DFT results

Q: What does rev-vdW-DF2 give for the reaction SiF3* → SiF2* + F* on Ir(111)?
A: The Si-F distance in the transition state (breaking bond) is 2.42 Å, the magnitude of the transition state's imaginary frequency (rigid slab) is 192 cm-1, the net Bader charge on the adsorbate in the transition state is -0.01 e and the zero-point correction to the forward barrier is -0.05 eV.

Task: estimate the r2SCAN ΔSCF result for interstitial Li in β-Ga2O3 [C2/m] (charge +1, atom: O with 1 Li at 1.75 Å and 3 Ga at 1.89 to 1.99 Å, 1.8 Å from the defect) (remark: such values missed their lab check).
Answer: core-level O 1s binding-energy shift (relative to the same site in the perfect crystal) 0.66 eV, core-level O 1s binding-energy shift (relative to the mean over O's sites in the perfect crystal) 0.43 eV, initial-state part of the O 1s shift (relative to the same site in the perfect crystal) 0.57 eV and final-state (screening) part of the O 1s shift (relative to the same site in the perfect crystal) 0.09 eV